{"formula": "Pd3Ag", "sg": "Cmmm", "xc": "r2SCAN", "lattice constant a [Å]": 5.539, "lattice constant b [Å]": 8.037, "lattice constant c [Å]": 2.773}
{"formula": "Pd3Sn4", "sg": "C2/m", "xc": "r2SCAN", "lattice constant b [Å]": 4.278, "lattice constant c [Å]": 9.683, "density [g/cm³]": 8.886, "mean distance to the nearest neighbour [Å]": 2.719, "mean distance from Sn to its 6 nearest neighbours [Å]": 2.830}
{"formula": "Ti4Ni5Ag3Al4", "sg": "P-43m", "xc": "vdW-DF2", "energy of formation [eV/atom]": -0.34}
{"formula": "Zr2InAl", "sg": "I-4m2", "case": "vanadium on the Zr site (site 1 of 2), 1 in 18", "xc": "LDA", "density of states within about 0.4 eV of the Fermi level [states/eV per atom]": 0.654}
{"formula": "Pt3Zn2(10-11) slab", "sg": "R-3m", "case": "7.3 Å film", "xc": "r2SCAN", "density of states within about 0.2 eV of the Fermi level [states/eV per atom]": 0.525}
{"formula": "L10 AuCu", "case": "In on the Au site, 1 in 16", "xc": "PBEsol", "substitution energy [eV]": 0.01}
{"formula": "In5As4Sb", "sg": "Cm", "case": "neutral In interstitial, 30-atom cell, from the pure elements", "xc": "r2SCAN", "remark": "doubtful", "defect formation energy [eV]": 2.54}
{"formula": "Hf2Ti2SnS10", "sg": "C2/m", "case": "nanosheet, 1 layer", "xc": "r2SCAN+D3(BJ)", "electron affinity [eV]": 5.68}
{"formula": "MnTe2", "sg": "Cmcm", "case": "Nb substituting for Mn, 1 in 8", "xc": "MACE-MPA-0 (machine-learned potential)", "remark": "doubtful: it includes the strain energy of another functional's geometry", "substitution energy [eV]": -0.56}
{"formula": "CdZn2S3(100) slab", "sg": "Imm2", "case": "9.7 Å film", "xc": "HSE06", "surface energy [J/m2]": 0.43}
{"formula": "D019 Co3Pt", "sg": "P63/mmc", "case": "(0001) surface, 6.1 Å film", "xc": "HSEsol", "net moment [μB/atom]": 1.67}
{"formula": "W3Cr2", "sg": "P4/mmm", "xc": "PET-OMat-S (machine-learned potential)", "lowest optical phonon at the zone centre (negative if imaginary) [cm⁻¹]": 54.93}
{"formula": "Pd9Sn2Bi", "sg": "P4/mmm", "xc": "r2SCAN", "density of states within about 0.4 eV of the Fermi level [states/eV per atom]": 0.341}
{"formula": "SrAu5Zn(100) slab", "sg": "I-4m2", "case": "7.1 Å film", "xc": "HSE06", "work function [eV]": 4.39}
{"formula": "MgMn2O8", "case": "Re on the Mn site in a sheet, 1 in 6", "xc": "r2SCAN+rVV10", "remark": "doubtful", "electron affinity [eV]": 6.62}
{"formula": "La2Au3GaAl4", "sg": "C222", "case": "Ba on the La site, 1 in 6", "xc": "r2SCAN", "substitution energy [eV]": 1.21}